## intermetallic WRu2Ni (P4/mmm, no. 123), +2% uniaxial strain along [001]
MACE-MPA-0 (machine-learned potential) results
remark: without LO-TO splitting
maximum zone-center phonon frequency (no LO-TO splitting): 201 cm⁻¹

## intermetallic Zr3Au2In (P4/mmm, no. 123)
HSE03+SOC results
atomic volume: 20.2 Å^3/atom

## LaAlIn2O6 (lanthanum aluminum indium oxide) (R-3, no. 148)
r2SCAN+D3(BJ)-ATM results
remark: doubtful
mh* (harmonic average over directions): 1.920 m₀

## LuTi2Ga4 (I4/mmm), +1.2% uniaxial strain along [001]
DFT-r2SCAN results
frequency of the lowest Γ-point optical mode (negative values denote imaginary frequencies): 74.75 cm⁻¹

## Na2ThSb2 (sodium thorium antimonide) (P-3m1, no. 164)
PET-OMat-S (machine-learned potential) results
second-order elastic constant C44: 19.41 GPa
VRH Poisson's ratio: 0.262
polycrystalline P-wave velocity: 3.305 km s⁻¹
speed of sound (shear waves, polycrystal): 1.876 km s⁻¹
elastic Debye temperature θD: 195.4 K

## TiSi2 (titanium silicide) (P2_1/m, no. 11)
WC results
DOS near EF (about ±0.4 eV): 0.290 states/eV per atom

## BiGaO3 (bismuth gallium oxide) (Cm, no. 8), -1% biaxial strain in the (001) plane
DFT-PBEsol results
E_strain: 1.990 meV per atom
mean in-plane normal stress in the tension-positive convention: -2.374 GPa

## BaSrCaTeO6 (Cm, no. 8)
SevenNet-0 (machine-learned potential) results
frequency of the lowest Γ-point optical mode (negative values denote imaginary frequencies): 33.14 cm⁻¹